DFT results

| Compound | Symmetry | System | Functional | Remark | Ionization potential [eV] |
|---|---|---|---|---|---|
| MgMnS<sub>2</sub> | Cm | (010) surface plane, 5.5 Å film | DFT (PBE) | not the ground state | 4.44 |